Formula  System  Theory  Remark  Result
gaseous GaFBr  name: bromofluorogallium  ωB97M-V//ωB97X-D3(BJ)  -  Ga 4s contribution to the hole orbital after ionisation without geometry relaxation 42 %; Br 4p contribution to the hole orbital after ionisation without geometry relaxation 27 %; Ga 4p contribution to the hole orbital after ionisation without geometry relaxation 15 %; F 2p contribution to the hole orbital after ionisation without geometry relaxation 10 %; share of the vertical-ionization hole orbital not accounted for by the isolated atoms' occupied shells 6 %; r.m.s. radius of the orbital that loses an electron on vertical ionisation 1.9 Å
antipolar Pbca phase of ZrO2 with Lu and Ta substituted on 12.5% and 12.5% of the cation sites, respectively  σ = 0, single SQS configuration, Zr24Lu4Ta4O64  DFT (PBEsol)  not checked against measurements  theoretical bandgap (counting any defect levels) 3.4 eV
non-crystalline In–Ga–Zn oxide with [In]:[Ga]:[Zn] = 5:1:6  O atom (bonded to 2 In and 2 Zn; 3.88 Å from the defect) at an O vacancy (charge +2; the missing O was bonded to 1 In and 3 Zn; nearest metals Zn at 2.0 Å, In at 2.3 Å, Zn at 2.4 Å, Zn at 2.5 Å and In at 3.6 Å)  LAK on r²SCAN geometries  such values missed their lab check; a learned potential made the glass  C_Q (e²qQ/h) of ¹⁷O -2.92 MHz
silicon-I  substitutional Sb impurity next to interstitial N, charge +2, atom: Sb with 4 Si at 2.57 to 2.69 Å, part of the defect  PBEsol ΔSCF on r²SCAN geometries  such values missed their lab check, which had only other elements; one k-point can split like atoms by about 0.3 eV  Sb 3d core-level shift with respect to Sb_Si in the +1 charge state 0.22 eV
vacancy-compensated Be-doped Pca2₁ ZrO2, Be on 9.38% of cation sites and vacancies on 4.69% of O sites  zero stress, single Zr29Be3O61 SQS, single domain, axis 1 ∥ long axis, axis 3 ∥ P (fluorite reference)  DFT-LDA  not checked against measurements; the polar phase is strongly distorted; a more distorted form of the stress-free polar phase is lower  e33 piezoelectric coefficient -0.02 C/m2; e31 piezoelectric coefficient 0.52 C/m2; e32 piezoelectric coefficient -0.26 C/m2; e15 piezoelectric coefficient 0.22 C/m2; e24 piezoelectric coefficient 0.64 C/m2
amorphous TiO2 with 4.1 OH/nm²  reaction C5H7O2* + H2 → Hacac + H* at a full inhibitor layer of acetylacetone (enol) (bound by Hacac + OH* → C5H7O2* + H2O; 2.0 per nm²), 1.46 nm² supercell  r²SCAN+rVV10  one patch of a glass that a learned potential made  ΔE_ZPE of the transition state with respect to the isolated reactants 0.11 eV
amorphous Si3N4 with 4.3 NH2 and 4.3 NH per nm², carrying the product of N-H* + Ru(EtCp)2 → N-Ru(EtCp)* + EtCpH  H2 adsorbed, 1.16 nm² supercell, gas pressure 10 Pa  transition-state theory on optB88-vdW//r²SCAN+rVV10  not checked against measurements; one patch of a glass that a learned potential made; the precursor's own reaction is doubtful; the slab has a lower form  log10 of the equilibrium fractional coverage by the intact molecule at 250 °C, ignoring reactions -7.4
amorphous WO3 with 4.1 OH per nm² (a model of tungsten's native oxide)  reaction O-H* + SiMe3(NMe2) → O-SiMe3* + HNMe2 (SiMe3(NMe2) = (dimethylamino)trimethylsilane), 1.46 nm² cell, gas at 10 Pa  transition-state theory on r²SCAN+rVV10  this method missed its lab check on sticking probabilities; a higher saddle may lie on the way; a lower path may exist; no saddle was found; one patch of a glass that a learned potential made; with estimated vibrations  log10(net TOF / s⁻¹) at 150 °C, without competing reactions 4.4; log10(net TOF / s⁻¹) at 250 °C, without competing reactions 4.3; log10(net TOF / s⁻¹) at 350 °C, without competing reactions 4.0; log10(net TOF / s⁻¹) at 450 °C, without competing reactions 3.6
borophosphosilicate glass with a 3:2:14 molar ratio of boron to phosphorus to silicon (model composition Si28B6P4O75)  reaction P-O + NH3 → P-NH2 + H-O of one molecule with one P-O bond, for cleavage of one typical 1.57 Å bond between the P under attack (bound to 4 O) and the departing O (bound to 1 P and 1 Si, bond angle 138°)  r²SCAN+rVV10  not checked against measurements; the glass is a bond-switching model; other bonds change too  insertion energy of the intact molecule from the gas phase to a site beside the bond in the empty glass -0.48 eV
the second intermediate in the aqueous cleavage of the Si-Si bond of SiH2(OH)-SiH3 (a cluster model of silicon) by HF  3 further explicit waters, etchant at 1 mol/L, associative path; at this point: with the bond broken and a new group on the center  B3LYP-D4/C-PCM  -  length of the Si–Si bond to the leaving group 4.166 Å; d(Si–F) of the new bond 1.641 Å; entering group–reaction centre–leaving group bond angle 95 °
non-crystalline In–Ga–Zn oxide with [In]:[Ga]:[Zn] = 2:3:1  O atom (bonded to 3 Ga; 3.35 Å from the defect) at an O vacancy holding two H (charge 0; as two H on metals; the missing O was bonded to 2 In, 1 Ga and 1 Zn; nearest metals In at 1.8 Å, Ga at 2.1 Å, Zn at 2.4 Å, In at 2.4 Å and In at 3.4 Å)  DFT (r2SCAN)  such values missed their lab check; a learned potential made the glass  C_Q (e²qQ/h) of ¹⁷O 5.58 MHz; quadrupolar asymmetry parameter ηQ 0.22
F_Te point defect in suspended monolayer 2H-WTe2  -  dielectric-dependent range-separated hybrid r²SCAN  such values missed their lab check  (+1/0) CTL above the VBM 0.86 eV; (+1/0) CTL below the CBM 1.04 eV; (+1/0) charge transition level relative to the vacuum level -4.34 eV; (0/-1) CTL above the VBM 1.51 eV; (0/-1) CTL below the CBM 0.39 eV; (0/-1) charge transition level relative to the vacuum level -3.69 eV
amorphous InGaZnO4  H atom (neighbours Ga at 2.09 Å (which has 3 O); nearest O at 2.67 and 2.75 Å; H at 0.774 Å) at an O vacancy holding two H (charge +1; as H2; the missing O was bonded to 2 In and 1 Ga; nearest metals In at 2.1 Å, Ga at 2.3 Å, In at 3.0 Å, Ga at 3.7 Å and Ga at 3.8 Å)  HSE06 on r²SCAN geometries  a learned potential made the glass; it may ionize in a larger cell; this form is never the stable one in HSE06  s-projected atomic spin population (PAW sphere) -0.003 electrons
bare Cu(111)  reaction C2H5O* + H2 → EtOH + H* at a full inhibitor layer of ethanol (bound by EtOH → C2H5O* + ½ H2; 4.7 per nm²), 1.48 nm² cell  r²SCAN+rVV10  this method missed its lab check on layers' densities and losses  activation energy from the adsorbed state 0.44 eV; transition-state energy referenced to the reactants at infinite separation 0.42 eV; energy of the adsorbed products relative to the separated reactants -0.48 eV; reaction energy including product desorption, relative to the separated reactants 0.17 eV; ΔE_des (gaseous product) 0.64 eV
amorphous Al2O3 with 7.2 F per nm²  reaction Al(acac)* + F* + Sn(acac)2(g) → Al(acac)2* + SnF(acac)(g) at a top Al atom (originally bonded to 2 O and 2 F), 1.11 nm² cell  r²SCAN+rVV10  not checked against measurements; crowded by its periodic images; one patch of a glass that a learned potential made; the surface is metastable, as it has a lower form  ligand uptake energy (negative = exothermic) -0.33 eV
Si0.5Ge0.5(100)-(2×1), with one H on each dimer atom  etch step (*Ge)2(*SiH)GeH + HCl(g) → (*Ge)2GeHCl + *SiH2 (HCl breaking the Ge-Si dimer bond), 1.22 nm² cell  HSE06-D3(BJ)//r²SCAN+rVV10  r2SCAN+rVV10 missed its lab check on barriers; one random arrangement of the alloy  activation barrier relative to the adsorbed state 1.41 eV; energy of the TS referenced to the separated reactants 1.23 eV; reverse activation energy 1.95 eV; Ea,overall (largest rise from any state to a later one) 1.41 eV